- bare Cu2O(111), surface Cu atom (bonded to O, and to S of the adsorbate; 0.6 Å below the adsorbate-free surface's top heavy atom) beside intact adsorbed EtSH, coverage 0.81 per nm²: PBEsol ΔSCF on r²SCAN+rVV10 geometries (remark: its lab check passed, but had no case like this; another termination may be more stable; the surface is metastable, as it has a lower form; less sure for a transition metal in a compound) Cu 2p3/2 core-level shift with respect to the substrate line 0.79 eV